Simulation summary

a-SiO<sub>2</sub> terminated by OH at an areal density of 4.1 nm⁻², band of the antisymmetric Si-C stretch of CH3 bonded to Si (mixed with the skeletal bend at Si bonded to two C, Cl and O; rock of CH3 bonded to Si; one mode per cell) at the reacting site after the step O-H* + SiMe3Cl → O-SiMe2Cl* + CH4, 1.5 nm² cell by rev-vdW-DF2 (remark: one small patch, and a learned potential made the glass; the product may have lower forms) -> average interatomic distance in the bonds that stretch 1.853 Å
clean Si(111)-2×2 with adatoms, band of the symmetric B-H stretch of BH3 bonded to Si (one mode per cell) at the reacting site after the step B2H6(g) → BH3* + BH3(g) (at an adatom and the nearest rest atom (bare Si and bare Si)), 1.5 nm² cell by rev-vdW-DF2 (remark: the product may have lower forms) -> average interatomic distance in the bonds that stretch 1.224 Å